{"formula": "Cu3Al", "sg": "Pmmn", "case": "O at a vacancy of Cu near Cu on Al's site, with the a axis shorter than b", "xc": "DFT (r2SCAN)", "displacement of the O atom from the nearest ideal Cu lattice site [Å]": 1.58}